We ran HSE06 on a regular Ge-Ge bond with an added N atom near the GeO₂/Ge(001) interface (distance from interface 1 into the Ge: 1.1 Å) (remark: one site in one model; shallow levels aren't counted; the defect moves or rebonds away from this site; a nearby site is lower; a lower state of another sort isn't counted; includes a wider rearrangement of the stack) and found that its charge state of lowest formation energy with E_F at the germanium valence band edge is 1 e and its stable charge state at the Ge CBM is -1 e.
When an O vacancy with added 2 H near the interface of HfO2 on Ge(001) (0.4 Å into the amorphous HfO2 from interface 1, the upper (001) face of Ge against HfO2) is calculated with TASK (remark: one site in one model; shallow levels aren't counted; the passivant doesn't stay bonded at the defect; includes a wider rearrangement of the stack), the charge state of lowest formation energy with E_F at the germanium valence band edge is 2 e and the stable charge state at the Ge CBM is 0.00 e.
We ran HISS on a missing Ge atom close to the SiO₂/Ge(001) heterointerface (3.4 Å deep on the Ge side of interface 1, 4 Ge bonds at the site) (remark: one site in one model; shallow levels aren't counted; a nearby site is lower; a lower state of another sort isn't counted) and found that its charge state of lowest formation energy with E_F at the germanium valence band edge is 0.00 e and its stable charge state at the Ge CBM is -2 e.